Calculated properties

| Crystal | Space group | System | Method | Remark | Formation enthalpy [eV] |
|---|---|---|---|---|---|
| NaCaYF6 | P3, #143 | neutral point defect V_F (next to 1 Ca, 8 F, 1 Na and 2 Y), supercell size: 27 atoms, reference: pure elements | HSE06 | - | 6.76 |
| HfNbCN | P3m1, #156 | neutral point defect V_Hf (next to 6 N), supercell size: 32 atoms, reference: pure elements | HSE06 | doubtful: it includes the strain energy of another functional's geometry | 3.89 |